Simulation summary

compound  symmetry  case  method  remark  formation enthalpy [eV per atom]
Zr2V2GeSi  P4mm  -  SevenNet-l3i5 (machine-learned potential)  -  -0.73
ScGe2SbS5  P3m1  -  SCAN  doubtful: it includes the strain energy of another functional's geometry  -0.75
GeSc2Se2Te2  -  freestanding sheet  r²SCAN  doubtful: it includes the strain energy of another functional's geometry  -1.13
In3NPAs  Imm2  -  PET-OMAD-S (machine-learned potential)  -  0.00
GaB4P5  Cm  -  GGA-PBE  -  -0.29
Sn2CO2  I-4m2  -  PBE+D3(BJ)  -  -0.48
ordered Al0.5In0.5  P4/mmm  -  GGA-PBE  -  0.17
cubic caesium lead fluoride  -  -  LDA  doubtful: it includes the strain energy of another functional's geometry  -2.66